DFT results

the gas-phase ion-pair formation e⁻ + SiHClBr2 → SiClBr2⁺ + H⁻ + e⁻ by B2GP-PLYP-D3(BJ)//ωB97X-D3(BJ) (remark: not checked against measurements) -> E_th (thermochemical, 0 K) 10.82 eV
amorphous SiO2 on amorphous InGaZnO4, O vacancy with added 2 H (charge +4; 0.8 Å into the amorphous SiO2 from the interface; nearest its centre are H at 1.4 Å, H at 1.6 Å and O at 1.8 Å) in a stack by PBEsol on HSE06 geometries (remark: atoms' shifts narrowly missed their lab check; one small model of the interface; includes a wider rearrangement of the stack; the passivant doesn't stay bonded at the defect) -> change in initial-state O 1s binding energy caused by the defect at one atom 2.6 Å from its centre 1.73 eV, change in initial-state Zn 2p binding energy caused by the defect at one atom 2.7 Å from its centre 1.17 eV, change in initial-state Si 2p binding energy caused by the defect at one atom 3.1 Å from its centre 1.61 eV, initial-state contribution to the defect-induced O 1s binding-energy shift ΔE_B of an individual atom 3.2 Å from the defect center (algebraically lower of 2 distinct shifts at that distance) 1.47 eV, defect-induced O 1s XPS binding energy shift in the initial-state approximation for the one atom of the higher-valued of 2 types located 3.2 Å from the center of the defect 2.25 eV, change in initial-state O 1s binding energy caused by the defect at one atom 3.3 Å from its centre 1.60 eV
amorphous oxide of Ga and Zn in the atomic ratio 1:2, Zn atom (neighbours O at 1.91, 1.91 and 2.10 Å; nearest metal Zn at 2.77 Å; 2.08 Å from the defect) with the most spin in its sphere at an O vacancy (charge +1; the missing O was bonded to 4 Zn; nearest metals Zn at 1.8 Å, Zn at 2.0 Å, Zn at 2.1 Å, Ga at 2.9 Å and Zn at 3.0 Å) by r2SCAN meta-GGA (remark: not checked against measurements; a learned potential made the glass; the isotropic part lacks core polarization; this form is never the stable one in HSE06) -> ⁶⁷Zn isotropic hyperfine parameter A_iso 184 MHz, ⁶⁷Zn hyperfine coupling A_xx (smallest-magnitude principal value) 174 MHz, intermediate-magnitude principal component of the zinc-67 hyperfine interaction 178 MHz, largest-magnitude principal value of the ⁶⁷Zn hyperfine tensor 201 MHz
InGaZnO4 (amorphous, low density, 5.24 g/cm³), Ga atom (bonded to 4 O at 1.79 to 1.89 Å), defect-free, melt-quenched sample 4 by HSE06 on r2SCAN geometries (remark: such values missed their lab check; a learned potential made the glass) -> NQCC C_Q for Ga-71 16.1 MHz